Simulation summary

crystal & symmetry & theory & result \\
\hline
Na2ZrMoO6 & R3, rhombohedral & MACE-MPA-0 (machine-learned potential) & shear modulus (Hill average) 54.57 GPa; Young's modulus (Hill average) 138.5 GPa; elastic constant C11 190.1 GPa; elastic constant C12 62.20 GPa; elastic constant C13 63.58 GPa; elastic constant C33 146.7 GPa \\
GeSnO4 & P21/c, monoclinic & MACE-MPA-0 (machine-learned potential) & shear modulus (Hill average) 102.2 GPa; Young's modulus (Hill average) 259.0 GPa \\
CsLaCdN2 & Cmc21, orthorhombic & PET-MAD-S 1.6 (machine-learned potential) & shear modulus (Hill average) 25.70 GPa; Young's modulus (Hill average) 67.17 GPa \\
Mg3AlSi8 & R-3m, rhombohedral & PET-OMat-S (machine-learned potential) & shear modulus (Hill average) 36.58 GPa; Young's modulus (Hill average) 91.72 GPa; elastic constant C11 127.7 GPa; elastic constant C12 42.49 GPa; elastic constant C13 29.11 GPa; elastic constant C33 106.2 GPa \\
CsPbBrCl2 & Pmn21, orthorhombic & PET-OMAD-S+D3(BJ) (machine-learned potential) & shear modulus (Hill average) 8.90 GPa; Young's modulus (Hill average) 23.28 GPa; highest zone-centre vibration of the computed cell 218.1 cm⁻¹; energy of mixing from CsPbBr3 and CsPbCl3 in the Pnma structure 2.752 meV/atom; Poisson's ratio (Hill average) 0.308; longitudinal speed of sound in a polycrystal 2.507 km/s \\
Na2SbNbO6 & Fm-3m, cubic & DFT (PBE) & shear modulus (Hill average) 104.3 GPa; Young's modulus (Hill average) 260.4 GPa; elastic constant C11 384.3 GPa; elastic constant C12 66.22 GPa; elastic constant C44 78.15 GPa; highest zone-centre vibration of the computed cell 887.2 cm⁻¹ \\
MnFe2 & P-3m1, trigonal & PET-OMat-S (machine-learned potential) & shear modulus (Hill average) 75.50 GPa; Young's modulus (Hill average) 199.8 GPa; elastic constant C11 330.3 GPa; elastic constant C12 138.5 GPa; elastic constant C13 107.7 GPa; elastic constant C33 326.8 GPa \\
Li2TaNbO6 & R3, rhombohedral & DFT (r2SCAN) & shear modulus (Hill average) 79.39 GPa; Young's modulus (Hill average) 196.6 GPa; energy of mixing from LiTaO3 and LiNbO3 in the R3c structure 1.968 meV/atom; Poisson's ratio (Hill average) 0.238; longitudinal speed of sound in a polycrystal 6.183 km/s; transverse speed of sound in a polycrystal 3.624 km/s \\